the reaction Rh(cod)* → Rh* + cod* on Rh(111), cod: 1,5-cyclooctadiene / r2SCAN+rVV10//rev-vdW-DF2 (remark: the same calculation in rev-vdW-DF2 missed its lab check; a much lower path may exist; DFT didn't follow the whole path; the slab's lower magnetic state isn't used) / activation energy from the adsorbed reactant 1.32 eV
the reaction CHCCCH2CHC* → CCHCH2CC* + CH* on Ir(111) / optB88-vdW//rev-vdW-DF2 (remark: the same calculation in rev-vdW-DF2 missed its lab check) / activation energy from the adsorbed reactant 1.25 eV
loss of one H atom from adsorbed CH3C(CH)CH2 to the surface, forming CH3C(CH)CH* and H*, on Si-terminated Mo3Si(110) / rev-vdW-DF2 (remark: this method missed its lab check) / activation energy from the adsorbed reactant 0.57 eV
reaction Ni(dmap)2* → Ni(CH3N(CH2)CH2CH(CH3)O)(dmap)* + H* on Ni(111), dmap: 1-dimethylamino-2-propoxide / RPBE//rev-vdW-DF2 (remark: the reactant is unbound in this method, so this means little) / activation energy from the adsorbed reactant 1.14 eV
bond scission of adsorbed CH3C(N)NC(CH2)CH2O that gives CH3C(N)NC(CH2)CHO* and H* on copper (111) / RPBE//rev-vdW-DF2 / activation energy from the adsorbed reactant 0.95 eV
the reaction SiBr3Cl* → SiBr3* + Cl* on Si-terminated NbSi2(10-12) / rev-vdW-DF2 (remark: this method missed its lab check; the path may rise further; only an estimate, as no saddle converged) / activation energy from the adsorbed reactant 0.36 eV / saddle-point energy with respect to the gaseous reactant -0.14 eV
bond scission of adsorbed CH2C(C)C(C)CH2O that gives CH2C(C)C(C)CHO* and H* on ruthenium (0001) / optB88-vdW//rev-vdW-DF2 (remark: the same calculation in rev-vdW-DF2 missed its lab check) / activation energy from the adsorbed reactant 1.00 eV
SiCl2CH3* → CH3* + SiCl2* step on the Si-terminated IrSi(011) surface, indexed with b < a < c / RPBE//rev-vdW-DF2 / activation energy from the adsorbed reactant 0.94 eV
reaction MoCp(CO)2(NO)* → Mo(CO)2(NO)* + (Cp)* on Mo(110) / optB88-vdW//rev-vdW-DF2 (remark: the same calculation in rev-vdW-DF2 missed its lab check; it probably has a faster way to split; DFT didn't follow the whole path) / activation energy from the adsorbed reactant 2.69 eV / saddle-point energy with respect to the gaseous reactant -3.27 eV
the reaction CNH* → NH* + C* on Al/Ir-terminated IrAl(110) / RPBE//rev-vdW-DF2 / activation energy from the adsorbed reactant 2.33 eV
CH3CCH3* → CH3CCH2* + H* on the Si-terminated C54-TiSi2(111) surface / r2SCAN+rVV10//rev-vdW-DF2 (remark: the same calculation in rev-vdW-DF2 missed its lab check) / activation energy from the adsorbed reactant 0.41 eV
reaction Al(CH3CH(CH2)CH3)I* → AlI* + CH3CH(CH2)CH3* on Al-terminated θ-CuAl2(001) / RPBE//rev-vdW-DF2 / activation energy from the adsorbed reactant 0.62 eV
Mo(NH)F2* → MoNF2* + H* on the Mo/N-terminated β-Mo2N(001) surface / RPBE//rev-vdW-DF2 (remark: the barrier may be too low, as DFT didn't follow the whole path) / activation energy from the adsorbed reactant 1.25 eV
CH3OH* → CH3O* + H* on Co/Si-terminated CoSi(100) / optB88-vdW//rev-vdW-DF2 (remark: the same calculation in rev-vdW-DF2 missed its lab check) / activation energy from the adsorbed reactant 0.81 eV / saddle-point energy with respect to the gaseous reactant -0.04 eV
CH2* → CH* + H* on Hf/N-terminated HfN(100) / r2SCAN+rVV10//rev-vdW-DF2 (remark: the same calculation in rev-vdW-DF2 missed its lab check; the program warned about an electronic state) / activation energy from the adsorbed reactant 1.83 eV
CH3NCH* fragmentation step giving CH3N* + CH* on a RhAl(110) slab with an Al/Rh mixed termination / r2SCAN+rVV10//rev-vdW-DF2 (remark: the same calculation in rev-vdW-DF2 missed its lab check) / activation energy from the adsorbed reactant 1.60 eV